O vacancy near the interface of an amorphous SiO₂ layer on a MoS₂ monolayer, 3.2 Å into the amorphous SiO2 from interface 1, total charge 0, reaction: Si-Si + H2O → Si-OH + H-Si by HISS + transition-state theory with a kT/h prefactor (remark: one path at one site in one model; an end point may not be fully relaxed; may include a change elsewhere in the stack; not checked against measurements) -> log10 of the zero-point-corrected reverse rate per second (at 125 °C) -20.7, log10 of the zero-point-corrected reverse rate per second (at 400 °C) -6.8
regular near-interface Si–Si bond in SiO₂/Si(001) model 2, 1.9 Å into the Si from interface 1, total charge 0, reaction: Si-Si + NH3 → Si-NH2 + H-Si by r2SCAN + transition-state theory with a kT/h prefactor (remark: one path at one site in one model; an end point may not be fully relaxed; more than one step, with one saddle converged; not checked against measurements) -> log10 of the zero-point-corrected reverse rate per second (at 125 °C) -11.3, log10 of the zero-point-corrected reverse rate per second (at 400 °C) -1.2